DFT results

RPBE at r2SCAN's lattice gives substitutional Si on the Hf site (Si(Hf)) in monoclinic HfO₂ [P2₁/c, #14] (charge 0, C1 symmetry) an average Si–O bond length over 3 bonds to the defect Si of 1.690 Å.
HSE06 at r2SCAN's lattice predicts that the complex formed by substitutional Hf on the Al site and substitutional Si on the Al site (Hf(Al)–Si(Al)) in theta-Al₂O₃ [C2/m, #12] (charge -1, Cs symmetry) has an average Si–O bond length over 3 bonds to the defect Si of 1.719 Å.
PBEsol at r2SCAN's lattice predicts that the complex formed by substitutional N on the O site and substitutional Si on the Ga site (N(O)–Si(Ga)) in InGaZnO₄ [P2/m, #10] (Ga and Zn ordered in rows, charge +1, C1 symmetry) has an average Si–O bond length over 3 bonds to the defect Si of 1.700 Å and a length of the defect's N-Si bond of 1.768 Å.